Computed values

| Formula | Symmetry | Case | Method | Remark | Result |
|---|---|---|---|---|---|
| NiFeSb | R3m | neutral Fe vacancy, 24-atom cell, from the pure elements | r2SCAN+rVV10 | doubtful: it includes the strain energy of another functional's geometry | ΔE_f 0.1 eV |
| tetragonal InSc4N5 | I4/m, No. 87 | - | DFT (PBEsol) | - | mean atomic volume 11 Å^3/atom |
| tetragonal NbHfN2 | P4/mmm, No. 123 | - | LAK | doubtful: it includes the strain energy of another functional's geometry | ΔH_mix relative to HfN (Fm-3m) and NbN (Fm-3m) -24.90 meV/atom |
| rhombohedral Al4ZnPd | R-3m, No. 166 | neutral Zn on the Pd site (ZnPd), pure-element reservoirs, 24-atom supercell | WC | doubtful: it includes the strain energy of another functional's geometry | ΔE_f 2.0 eV |
| tetragonal Zn2Mg3O5 | I4/mmm, No. 139 | neutral Zn on the Mg site (ZnMg) (site 2 of 2), 50-atom supercell | r2SCAN0+D4 | - | calculated widest band gap in the vicinity of the Fermi level 5.214 eV; calculated ε(lowest unoccupied) − ε(highest occupied) 5.214 eV |
| monoclinic CdZnMg4O6 | C2/m, No. 12 | - | DFT (PBEsol) | - | ΔH_mix relative to Mg2ZnO3 (Immm) and Mg2CdO3 (Immm) 7.457 meV/atom |
| monoclinic Al2Ga2InN5 | Cm, No. 8 | - | HSE06@PBE | - | calculated widest band gap in the vicinity of the Fermi level 2.804 eV; calculated ε(lowest unoccupied) − ε(highest occupied) 2.804 eV |
| hexagonal HfSTe | P6_3mc, No. 186 | free-standing 2D crystal, 1-layer | PBE+D3(BJ) | - | formation energy -1.0 eV atom⁻¹ |